Relaxed structures from a DFT study of interstitial C near the interface of nitrided SiO2 on 4H-SiC(11-20)

They can include metastable forms and reference structures, such as a clean host or a free molecule. Learned potentials proposed many of the starting structures, and made any amorphous part.

A periodic cell (C69H4N12O60Si107, charge -1, net moment 1 μB), relaxed in r2SCAN:
252
Lattice="10.6618 0 0 0 10.0772 0 0.2082 1.0451 27.3764" pbc="T T T"
C 0.459 4.125 0.052
Si 0.892 2.437 0.431
Si 2.678 0.09 0.62
C 2.773 2.019 0.555
Si 9.875 5.372 0.559
Si 8.015 0.383 0.734
Si 6.198 7.808 0.693
C 6.304 9.681 0.721
Si 6.283 2.841 0.776
Si 4.595 5.262 0.802
Si 0.916 7.767 0.814
N 7.87 2.135 0.9
N 6.219 4.589 0.909
N 0.974 5.101 0.912
N 4.631 7.018 0.919
N 9.95 7.199 0.862
N 1.046 9.545 0.908
C 0.065 2.073 2.138
Si 8.951 2.776 2.148
C 8.957 4.661 2.126
C 7.208 7.159 2.142
Si 0.092 0.193 2.2
Si 5.395 0.255 2.216
C 5.365 2.135 2.247
Si 3.587 2.717 2.194
Si 7.194 5.268 2.195
Si 3.673 7.742 2.237
Si 8.983 7.797 2.158
C 3.656 9.63 2.158
C 8.966 9.694 2.167
C 3.624 4.618 2.26
Si 1.898 5.322 2.289
C 1.915 7.184 2.294
Si 2.735 0.199 3.72
Si 8.09 0.247 3.735
C 2.715 2.097 3.732
C 8.088 2.146 3.745
Si 0.942 2.736 3.697
Si 9.845 5.277 3.698
C 9.848 7.179 3.747
Si 6.319 7.784 3.729
C 6.309 9.68 3.742
Si 6.297 2.758 3.758
C 0.959 4.626 3.769
C 6.317 4.648 3.772
Si 4.534 5.252 3.781
C 4.545 7.153 3.79
Si 0.976 7.793 3.783
C 0.955 9.673 3.778
Si 0.076 0.237 5.294
Si 5.413 0.228 5.275
C 0.071 2.128 5.276
C 5.402 2.123 5.292
Si 3.618 2.738 5.273
Si 8.962 2.758 5.279
C 3.626 4.627 5.308
C 8.968 4.646 5.277
Si 1.844 5.255 5.3
Si 7.196 5.272 5.29
C 1.86 7.154 5.317
C 7.198 7.168 5.282
Si 3.638 7.78 5.3
Si 8.972 7.79 5.279
C 3.633 9.671 5.279
C 8.963 9.681 5.286
C 2.734 2.123 6.827
C 8.067 2.13 6.831
Si 0.956 2.748 6.814
Si 6.29 2.752 6.821
C 0.96 4.635 6.843
C 6.296 4.641 6.835
Si 4.517 5.265 6.832
Si 9.85 5.271 6.815
C 4.524 7.162 6.844
C 9.854 7.166 6.83
Si 0.968 7.787 6.833
Si 6.3 7.789 6.813
C 0.964 9.677 6.843
C 6.295 9.678 6.822
Si 2.739 10.306 6.818
Si 8.073 10.312 6.817
Si 5.404 10.312 8.35
C 0.068 2.125 8.366
C 5.397 2.129 8.361
Si 3.62 2.751 8.364
Si 8.953 2.751 8.365
C 3.624 4.639 8.374
C 8.957 4.64 8.366
Si 1.847 5.269 8.367
Si 7.183 5.273 8.362
C 1.857 7.165 8.371
C 7.188 7.167 8.356
Si 3.632 7.79 8.371
Si 8.964 7.79 8.356
C 3.626 9.68 8.369
C 8.96 9.68 8.366
Si 0.074 10.309 8.375
C 2.726 2.128 9.919
C 8.058 2.13 9.915
Si 0.946 2.747 9.904
Si 6.281 2.757 9.891
C 0.954 4.636 9.908
C 6.289 4.645 9.906
Si 4.514 5.274 9.902
Si 9.839 5.268 9.901
C 4.526 7.171 9.916
C 9.855 7.164 9.897
Si 0.971 7.788 9.898
Si 6.303 7.794 9.886
C 0.962 9.678 9.932
C 6.293 9.682 9.886
Si 2.738 10.309 9.911
Si 8.071 10.312 9.898
C 5.395 2.143 11.428
C 10.717 2.124 11.447
C 3.633 4.652 11.444
Si 1.846 5.262 11.433
Si 7.165 5.28 11.44
C 1.864 7.169 11.426
C 7.192 7.177 11.423
Si 8.979 7.794 11.426
C 8.953 9.686 11.446
Si 5.412 10.318 11.412
Si 8.933 2.741 11.463
Si 3.606 2.76 11.457
C 8.938 4.635 11.453
Si 3.645 7.794 11.454
C 3.624 9.691 11.463
Si 10.73 10.303 11.476
C 2.676 2.14 13.043
C 8.03 2.123 13.046
Si 0.901 2.718 13.012
Si 6.261 2.767 12.982
C 0.942 4.621 12.984
C 6.279 4.657 13.023
Si 4.494 5.286 13.001
Si 9.855 5.279 12.962
C 4.566 7.168 13.028
C 9.901 7.166 12.963
Si 1.008 7.784 12.976
Si 6.332 7.794 12.978
C 6.303 9.689 12.955
Si 2.715 10.333 13.006
Si 8.08 10.295 13.009
C 0.961 9.673 13.083
N 2.024 7.103 14.247
N 10.585 2.002 14.33
N 5.233 2.14 14.262
N 3.503 4.623 14.319
N 7.335 7.136 14.282
N 9.017 9.576 14.35
Si 1.893 5.368 14.413
Si 8.948 7.815 14.437
Si 5.353 10.453 14.367
Si 9.001 2.762 14.541
Si 3.65 2.87 14.471
Si 7.25 5.377 14.47
Si 3.598 7.82 14.488
C 3.657 9.685 14.485
C 9.007 4.666 14.555
Si 10.605 10.326 14.561
H 3.15 10.043 15.391
O 6.345 10.105 15.583
O 0.93 5.154 15.734
H 8.423 2.267 15.81
O 6.461 4.937 15.814
O 9.656 7.112 15.751
Si 9.991 5.501 15.92
O 4.173 7.33 15.929
O 3.144 2.523 16
O 0.436 9.892 16.08
O 4.142 4.69 17.127
Si 5.727 5.053 17.231
Si 6.39 10.027 17.164
Si 3.318 3.33 17.414
O 9.559 5.069 17.418
Si 4.631 7.601 17.453
O 5.149 9.118 17.645
O 7.79 9.386 17.576
Si 0.52 9.973 17.711
O 6.381 1.429 17.761
O 5.831 6.564 17.779
O 0.387 1.448 18.113
O 1.878 3.588 18.072
O 1.939 9.418 18.246
O 6.39 4.003 18.255
O 4.196 2.517 18.517
O 3.424 7.341 18.495
O 10.073 9.157 18.582
Si 5.805 2.57 18.718
Si 0.928 2.666 19.009
Si 9.864 5.024 19.004
Si 8.516 9.301 19.01
O 10.295 3.528 19.44
O 0.424 6.027 19.378
Si 2.713 8.516 19.352
O 7.856 8.026 19.741
O 8.586 5.495 19.886
O 3.893 9.371 20.041
O 8.249 10.592 19.962
O 6.283 2.327 20.222
O 1.799 2.169 20.267
O 1.742 7.927 20.509
Si 8.377 6.873 20.735
Si 0.613 6.811 20.792
Si 7.181 1.209 20.978
O 9.832 7.424 21.227
O 6.114 10.143 21.445
Si 4.517 9.815 21.461
Si 2.337 1.866 21.749
O 3.753 1.105 21.822
O 7.353 6.644 21.946
O 0.969 5.789 21.997
O 8.019 1.988 22.126
O 1.182 0.966 22.452
O 4.176 8.618 22.487
O 2.621 3.213 22.603
O 9.603 4.181 22.645
O 6.915 4.236 22.872
Si 8.256 3.324 23.036
Si 10.766 5.183 23.244
Si 6.721 5.817 23.206
O 5.186 6.334 23.439
Si 4.811 7.895 23.787
O 6.22 8.618 24.008
O 10.103 6.34 24.121
Si 0.99 10.854 24.054
Si 2.311 3.407 24.187
O 1.143 4.499 24.256
O 10.086 10.833 24.379
O 1.799 9.563 24.544
O 8.51 2.858 24.573
O 7.54 6.043 24.571
O 1.715 2.028 24.773
O 8.728 8.353 24.793
O 7.462 10.617 24.906
O 3.595 3.77 25.079
Si 8.898 6.768 25.097
O 3.881 8.162 25.083
Si 7.305 9.031 25.103
Si 8.82 1.38 25.158
Si 2.776 9.141 25.77
O 6.845 8.49 26.549
Si 4.042 3.955 26.629
O 3.393 10.429 26.603
O 9.087 1.253 26.736
O 9.02 6.48 26.651
H 0.488 2.579 26.833
O 5.613 3.466 26.819
O 1.859 8.345 26.812
O 4.103 5.58 26.887
H 5.974 11.087 27.212

A periodic cell (C69H4N12O60Si107, charge -2), relaxed in r2SCAN:
252
Lattice="10.6618 0 0 0 10.0772 0 0.2082 1.0451 27.3764" pbc="T T T"
Si 10.411 5.659 0.05
Si 2.645 0.179 0.615
C 2.725 2.136 0.589
Si 0.933 2.886 0.678
Si 6.199 7.803 0.722
C 6.307 9.68 0.726
Si 8.021 0.397 0.765
Si 6.272 2.854 0.812
Si 4.585 5.29 0.811
Si 0.927 7.942 0.759
N 7.847 2.137 0.95
N 0.912 4.626 0.866
N 6.201 4.598 0.935
N 4.632 7.036 0.946
N 10.006 7.173 0.879
N 1.021 9.7 0.921
Si 0.066 0.266 2.218
Si 5.374 0.258 2.22
C 0.025 2.143 2.181
Si 3.575 2.753 2.223
Si 8.895 2.825 2.217
Si 1.794 5.304 2.21
Si 7.198 5.257 2.225
C 7.201 7.157 2.166
Si 8.993 7.74 2.166
Si 3.626 7.753 2.223
C 3.622 9.66 2.157
C 8.965 9.68 2.187
C 5.339 2.142 2.274
C 8.876 4.623 2.262
C 3.566 4.651 2.25
C 1.854 7.19 2.267
Si 2.708 0.217 3.724
Si 0.906 2.767 3.74
Si 9.784 5.257 3.704
Si 6.292 7.782 3.733
Si 8.063 0.232 3.752
C 2.683 2.118 3.754
C 8.044 2.115 3.793
Si 6.266 2.766 3.785
C 0.923 4.651 3.772
C 6.246 4.656 3.798
Si 4.478 5.271 3.784
C 4.506 7.172 3.793
C 9.825 7.17 3.771
Si 0.943 7.794 3.778
C 0.929 9.69 3.787
C 6.279 9.675 3.754
Si 0.049 0.238 5.304
Si 5.385 0.232 5.282
C 5.365 2.127 5.318
C 10.7 2.133 5.308
Si 3.587 2.75 5.289
Si 8.922 2.761 5.303
C 3.58 4.639 5.323
C 8.931 4.646 5.324
Si 1.804 5.274 5.296
Si 7.156 5.27 5.299
C 1.83 7.17 5.33
C 7.167 7.168 5.297
Si 3.607 7.792 5.302
Si 8.946 7.786 5.288
C 3.604 9.682 5.292
C 8.939 9.675 5.309
C 2.703 2.129 6.848
Si 0.926 2.756 6.831
Si 6.259 2.756 6.836
Si 4.484 5.271 6.837
Si 9.814 5.272 6.834
C 9.827 7.167 6.848
Si 0.939 7.792 6.84
Si 6.273 7.791 6.819
C 6.268 9.68 6.836
Si 2.711 10.313 6.827
Si 8.046 10.313 6.829
C 8.035 2.129 6.861
C 0.928 4.642 6.854
C 6.26 4.644 6.856
C 4.495 7.168 6.854
C 0.937 9.682 6.861
C 5.368 2.131 8.381
C 10.702 2.129 8.387
Si 3.593 2.755 8.376
Si 8.925 2.754 8.382
C 3.595 4.644 8.388
C 8.928 4.642 8.393
Si 1.819 5.274 8.371
Si 7.154 5.275 8.371
C 1.831 7.169 8.385
C 7.163 7.169 8.369
Si 3.606 7.794 8.375
Si 8.939 7.792 8.365
C 3.601 9.684 8.383
C 8.935 9.681 8.384
Si 5.379 10.314 8.358
Si 10.71 10.313 8.385
C 2.701 2.131 9.935
C 8.032 2.13 9.935
Si 0.922 2.75 9.916
Si 6.256 2.758 9.902
C 0.93 4.639 9.92
C 6.263 4.647 9.92
Si 4.489 5.276 9.908
Si 9.815 5.27 9.913
C 4.503 7.174 9.925
C 9.832 7.166 9.912
Si 0.949 7.79 9.906
Si 6.28 7.796 9.893
C 0.939 9.68 9.947
C 6.27 9.683 9.9
Si 2.714 10.311 9.919
Si 8.048 10.314 9.91
C 5.373 2.143 11.442
Si 1.826 5.264 11.439
Si 7.144 5.282 11.445
C 1.843 7.171 11.438
C 7.172 7.178 11.433
Si 8.959 7.796 11.435
Si 5.39 10.318 11.421
C 10.695 2.125 11.463
Si 8.911 2.742 11.474
Si 3.584 2.761 11.466
C 8.916 4.637 11.467
C 3.611 4.653 11.455
Si 3.624 7.795 11.458
C 3.603 9.692 11.475
C 8.933 9.687 11.461
Si 10.71 10.305 11.486
Si 0.882 2.719 13.022
Si 6.243 2.767 12.989
C 0.925 4.622 12.993
C 6.259 4.657 13.029
Si 4.475 5.285 13.007
Si 9.838 5.279 12.966
C 4.548 7.168 13.031
C 9.883 7.167 12.975
Si 0.991 7.785 12.986
Si 6.314 7.793 12.983
C 6.285 9.688 12.966
Si 2.699 10.332 13.018
Si 8.062 10.293 13.02
C 2.657 2.14 13.058
C 8.01 2.121 13.06
C 0.944 9.673 13.096
N 10.566 2.004 14.343
N 5.218 2.14 14.273
N 3.487 4.623 14.33
N 2.009 7.104 14.26
N 7.317 7.136 14.291
Si 1.877 5.367 14.421
Si 8.931 7.813 14.448
N 9.001 9.576 14.365
Si 5.341 10.454 14.378
Si 8.982 2.762 14.548
Si 3.636 2.869 14.477
Si 7.237 5.376 14.466
Si 3.586 7.817 14.489
C 3.645 9.683 14.499
C 8.992 4.665 14.553
Si 10.589 10.328 14.57
H 3.137 10.036 15.406
O 6.348 10.12 15.587
O 0.913 5.151 15.741
H 8.407 2.276 15.822
O 6.459 4.919 15.81
O 9.636 7.105 15.763
Si 9.972 5.492 15.918
O 4.185 7.312 15.917
O 3.147 2.515 16.011
O 0.431 9.903 16.089
O 4.16 4.68 17.14
Si 5.744 5.042 17.232
Si 6.404 10.009 17.166
Si 3.342 3.316 17.423
O 9.526 5.027 17.401
Si 4.649 7.586 17.436
O 5.149 9.109 17.627
O 7.785 9.323 17.574
Si 0.534 9.963 17.719
O 6.42 1.402 17.784
O 5.855 6.558 17.767
O 1.906 3.576 18.082
O 0.419 1.429 18.156
O 6.417 3.991 18.247
O 1.959 9.397 18.227
O 4.233 2.499 18.513
O 3.445 7.32 18.476
O 10.082 9.133 18.568
Si 5.841 2.559 18.723
Si 0.966 2.66 19.035
Si 9.881 5.012 18.977
Si 8.526 9.26 19.005
O 0.436 6.049 19.272
Si 2.747 8.504 19.331
O 10.332 3.532 19.439
O 7.876 7.999 19.773
O 8.625 5.479 19.887
O 8.262 10.573 19.92
O 3.923 9.355 20.021
O 6.333 2.339 20.224
O 1.857 2.192 20.285
O 1.785 7.904 20.482
Si 0.657 6.78 20.712
Si 8.433 6.848 20.758
Si 7.213 1.187 20.958
O 9.901 7.416 21.178
O 6.129 10.146 21.407
Si 4.546 9.768 21.457
Si 2.35 1.857 21.783
O 1.02 5.679 21.837
O 3.719 1.011 21.851
O 7.471 6.579 22.001
O 8.078 1.902 22.113
O 4.358 8.509 22.431
O 1.111 1.075 22.469
O 9.754 3.999 22.576
O 2.702 3.177 22.653
O 7.071 4.17 22.912
Si 8.387 3.214 23.031
Si 0.178 5.111 23.116
Si 6.847 5.746 23.271
O 5.312 6.267 23.477
O 10.042 6.284 23.831
Si 4.995 7.862 23.778
O 6.465 8.494 23.963
Si 1.087 10.855 24.078
Si 2.327 3.424 24.221
O 1.232 4.597 24.208
O 2.199 9.733 24.303
O 8.676 2.718 24.544
O 10.222 10.625 24.509
O 7.637 5.952 24.659
O 1.602 2.122 24.833
O 8.875 8.201 25.029
O 7.614 10.486 24.976
O 3.609 3.761 25.118
Si 9.076 6.602 25.081
O 4.124 8.269 25.053
Si 8.96 1.266 25.215
Si 7.436 8.899 25.174
Si 2.872 9.148 25.704
O 0.814 7.276 26.127
O 9.425 5.992 26.539
C 1.706 8.287 26.639
O 6.865 8.417 26.597
Si 4.045 4.001 26.662
O 3.387 10.459 26.654
O 9.164 1.301 26.804
H 0.408 3.608 26.817
O 5.596 3.466 26.858
O 4.128 5.624 26.868
H 5.976 11.077 27.214

A periodic cell (C69H4N12O60Si107, charge -2), relaxed in r2SCAN:
252
Lattice="10.6618 0 0 0 10.0772 0 0.2082 1.0451 27.3764" pbc="T T T"
C 2.78 2.036 0.527
Si 0.901 2.711 0.47
Si 9.687 5.387 0.484
Si 2.655 0.123 0.59
Si 8.008 0.39 0.731
Si 6.189 7.817 0.702
C 6.296 9.687 0.722
Si 6.287 2.845 0.782
Si 4.604 5.262 0.827
Si 0.922 7.771 0.817
N 7.874 2.138 0.895
N 6.232 4.591 0.934
N 4.631 7.025 0.92
N 9.977 7.12 0.884
N 1.027 9.538 0.881
N 1.436 4.461 0.953
C 0.062 2.109 2.132
Si 8.963 2.785 2.138
C 8.941 4.676 2.132
C 7.206 7.165 2.146
C 3.636 9.636 2.143
C 8.971 9.69 2.149
Si 0.091 0.232 2.167
Si 5.379 0.263 2.212
C 5.365 2.137 2.248
Si 3.583 2.74 2.184
Si 7.183 5.272 2.232
Si 3.66 7.741 2.23
Si 8.985 7.789 2.174
C 3.686 4.633 2.311
Si 1.939 5.261 2.301
C 1.898 7.143 2.271
Si 2.727 0.215 3.707
Si 8.088 0.256 3.725
C 2.712 2.112 3.727
C 8.09 2.154 3.741
Si 0.938 2.756 3.687
Si 9.844 5.287 3.705
Si 6.312 7.796 3.734
C 6.304 9.689 3.739
Si 6.295 2.763 3.76
C 0.954 4.645 3.791
C 6.324 4.653 3.8
Si 4.554 5.258 3.81
C 4.54 7.165 3.793
C 9.845 7.187 3.752
Si 0.975 7.793 3.771
C 0.95 9.681 3.755
Si 0.076 0.248 5.279
Si 5.408 0.239 5.272
C 0.073 2.137 5.277
C 5.398 2.132 5.295
Si 3.613 2.752 5.264
Si 8.965 2.766 5.279
C 3.622 4.639 5.324
C 8.974 4.653 5.282
Si 1.839 5.268 5.314
Si 7.206 5.276 5.301
C 1.855 7.168 5.315
C 7.194 7.175 5.286
Si 3.633 7.793 5.3
Si 8.967 7.799 5.282
C 3.627 9.683 5.274
C 8.961 9.689 5.28
C 2.732 2.133 6.828
C 8.065 2.138 6.83
Si 0.953 2.761 6.815
Si 6.288 2.762 6.819
C 6.293 4.65 6.844
Si 4.51 5.274 6.841
Si 9.855 5.271 6.817
C 4.518 7.172 6.848
C 9.848 7.171 6.832
Si 0.962 7.797 6.83
Si 6.295 7.796 6.814
C 0.959 9.686 6.838
C 6.291 9.685 6.821
Si 2.734 10.319 6.812
Si 8.069 10.322 6.811
C 0.963 4.644 6.857
Si 5.399 10.322 8.345
C 0.066 2.133 8.37
C 5.394 2.137 8.362
Si 3.616 2.761 8.364
Si 8.953 2.761 8.36
C 3.623 4.648 8.385
C 8.953 4.648 8.371
Si 1.845 5.274 8.37
Si 7.18 5.279 8.367
C 1.849 7.172 8.373
C 7.182 7.174 8.36
Si 3.624 7.798 8.37
Si 8.958 7.796 8.355
C 3.621 9.688 8.368
C 8.956 9.687 8.364
Si 0.07 10.32 8.369
C 2.723 2.135 9.921
C 8.055 2.137 9.915
Si 0.944 2.757 9.903
Si 6.277 2.765 9.89
C 0.95 4.644 9.916
C 6.285 4.652 9.912
Si 4.511 5.278 9.905
Si 9.835 5.275 9.902
C 4.519 7.178 9.92
C 9.848 7.171 9.9
Si 0.964 7.794 9.896
Si 6.295 7.8 9.886
C 0.957 9.684 9.931
C 6.288 9.689 9.886
Si 2.733 10.318 9.906
Si 8.066 10.321 9.894
C 5.391 2.149 11.431
C 10.713 2.13 11.449
Si 1.84 5.266 11.437
Si 7.161 5.285 11.439
C 1.856 7.175 11.429
C 7.184 7.183 11.427
Si 8.971 7.8 11.424
C 8.947 9.692 11.446
Si 5.406 10.325 11.408
Si 8.929 2.75 11.461
Si 3.6 2.768 11.453
C 8.934 4.642 11.458
C 3.627 4.659 11.451
Si 3.637 7.8 11.453
C 3.618 9.697 11.463
Si 10.724 10.312 11.47
C 2.671 2.145 13.044
C 8.024 2.127 13.048
Si 0.895 2.725 13.01
Si 6.256 2.772 12.98
C 0.938 4.627 12.992
C 6.272 4.662 13.028
Si 4.487 5.29 13.002
Si 9.851 5.282 12.96
C 4.559 7.173 13.032
C 9.893 7.171 12.966
Si 1 7.789 12.975
Si 6.325 7.798 12.977
C 6.297 9.694 12.953
Si 2.707 10.339 13.001
Si 8.074 10.3 13.005
C 0.954 9.678 13.081
N 10.581 2.006 14.335
N 5.228 2.144 14.267
N 3.5 4.629 14.327
N 2.014 7.11 14.253
N 7.326 7.141 14.287
Si 1.888 5.373 14.414
Si 8.941 7.819 14.436
N 9.009 9.581 14.351
Si 5.342 10.457 14.359
Si 8.997 2.767 14.536
Si 3.643 2.875 14.465
Si 7.244 5.381 14.468
Si 3.589 7.825 14.486
C 3.648 9.69 14.483
C 9.002 4.671 14.556
Si 10.598 10.331 14.553
H 3.143 10.051 15.388
O 6.324 10.093 15.58
O 0.928 5.162 15.742
H 8.422 2.275 15.811
O 6.459 4.938 15.819
O 9.648 7.116 15.755
Si 9.987 5.504 15.913
O 4.162 7.339 15.935
O 3.132 2.523 15.998
O 0.431 9.893 16.076
O 4.133 4.686 17.133
Si 5.719 5.048 17.229
Si 6.381 10.02 17.156
Si 3.307 3.325 17.409
O 9.554 5.062 17.411
Si 4.623 7.596 17.457
O 7.79 9.387 17.555
O 5.15 9.11 17.663
Si 0.516 9.962 17.703
O 6.373 1.423 17.752
O 5.821 6.557 17.785
O 0.393 1.432 18.125
O 1.871 3.581 18.081
O 1.929 9.395 18.241
O 6.377 3.995 18.256
O 4.185 2.506 18.51
O 3.418 7.326 18.503
O 10.067 9.144 18.571
Si 5.793 2.56 18.71
Si 0.924 2.656 19.017
Si 9.853 5.006 18.994
Si 8.51 9.289 18.988
O 10.281 3.511 19.433
O 0.41 6.008 19.384
Si 2.694 8.496 19.355
O 7.846 8.008 19.704
O 8.568 5.476 19.864
O 8.24 10.574 19.948
O 3.866 9.359 20.043
O 6.269 2.305 20.212
O 1.785 2.172 20.286
O 1.717 7.909 20.509
Si 8.349 6.855 20.705
Si 0.587 6.793 20.799
Si 7.168 1.185 20.964
O 9.798 7.404 21.218
O 6.106 10.113 21.424
Si 4.504 9.81 21.455
O 3.77 1.119 21.797
Si 2.343 1.865 21.764
O 7.295 6.628 21.888
O 0.935 5.778 22.008
O 8.001 1.963 22.111
O 1.212 0.939 22.469
O 4.148 8.631 22.491
O 2.632 3.207 22.617
O 9.562 4.164 22.614
O 6.869 4.211 22.807
Si 8.216 3.309 23.012
Si 6.659 5.792 23.14
Si 10.73 5.144 23.244
O 5.133 6.325 23.379
Si 4.779 7.88 23.78
O 6.193 8.589 24.013
O 10.052 6.285 24.131
Si 0.996 10.842 24.075
Si 2.314 3.395 24.208
O 1.096 4.434 24.236
O 10.083 10.871 24.36
O 7.477 6.014 24.499
O 8.458 2.858 24.552
O 1.74 9.52 24.583
O 1.765 1.993 24.781
O 8.699 8.31 24.786
O 7.466 10.597 24.858
Si 8.803 1.386 25.144
O 3.596 3.806 25.075
Si 8.822 6.719 25.065
O 3.844 8.131 25.07
Si 7.287 9.02 25.097
Si 2.749 9.101 25.789
Si 4.055 3.968 26.637
O 8.818 6.391 26.623
O 6.841 8.507 26.551
O 3.37 10.396 26.595
O 9.058 1.244 26.718
O 5.635 3.472 26.809
O 1.864 8.278 26.842
H 0.553 2.722 26.914
O 4.171 5.593 26.876
H 5.963 11.092 27.213
C 0.605 5.427 27.369
